AbbA-BccB-CaaC-stacked 3-layer InSe, stacking listed bottom to top, anions in uppercase, under an out-of-plane electric field D/ε0, positive pointing up, fixed atomic positions, step = top minus bottom vacuum potential, excluding the drop of the applied field itself by r2SCAN+rVV10 (remark: not checked against measurements) => ΔV at D/ε0 = 2 V/nm 4323.3 mV
4-layer WS2 with AbA BcB CaC AbA stacking, stacking listed bottom to top, anions in uppercase, under an out-of-plane electric field D/ε0, positive pointing up, fixed atomic positions, step = top minus bottom vacuum potential, excluding the drop of the applied field itself by rev-vdW-DF2 (remark: not checked against measurements) => ΔV at D/ε0 = 2 V/nm 3976.0 mV
3-layer WSe2 nanosheet with mirror-symmetric AbA–BcB–AbA stacking, stacking listed bottom to top, anions in uppercase, under an out-of-plane electric field D/ε0, positive pointing up, fixed atomic positions, step = top minus bottom vacuum potential, excluding the drop of the applied field itself by LDA (remark: not checked against measurements) => ΔV at D/ε0 = 2 V/nm 3372.9 mV